{"compound": "polar orthorhombic (space group No. 29) Hf0.5Zr0.5O2 co-substituted with La (6.25% of cation sites) and Ce (3.12% of cation sites) plus compensating O-site vacancies (1.56% of O sites)", "system": "zero pressure, one Zr15Hf14La2CeO63 SQS", "method": "HSE06", "remark": "not checked against measurements", "lattice constant a [angstrom]": 5.292, "unit-cell parameter b [angstrom]": 5.086, "lattice parameter c [angstrom]": 5.138}